Formula	System	Theory	Remark	N↑ − N↓ in the atom's Voronoi cell [electrons]
4H-silicon carbide	pair made of a fluorine dopant on a carbon site and a vanadium dopant on a silicon site, 4H polytype, charge +1, spin 3/2, on the hexagonal site of C and the quasi-cubic site of Si, about C1 symmetry, nucleus: Si with 4 C at 1.87 to 1.89 Å, 5.31 Å from the atom with the most spin	PBEsol on HSE06 geometries	this charge is never the stable one; a state with opposed spins is lower; the ground state is unsure	0.027
monoclinic hafnia	Ca_Hf-Zr_Hf pair, charge -1, spin 1/2, about C1 symmetry, nucleus: Hf with 7 O at 2.03 to 2.34 Å, 2.04 Å from the atom with the most spin	r²SCAN on HSE06 geometries	this charge is never the stable one	-0.014